Crystal  Symmetry  Case  Method  Computed least direct gap [eV]  observed
orthorhombic K₂AgVS₄  Fddd  -  PBE0  3.21  -
tetragonal Na₅Al₃F₁₄  P4/mnc  -  r2SCAN+rVV10  7.85  -
Cs3Sb2Br9  P-3m1  on the r2SCAN+rVV10 structure  evGW0  3.33  band gap 2.36 eV (trigonal)
monoclinic CsBa₂SnS₄Cl  P2₁/c  -  BLYP  2.28  -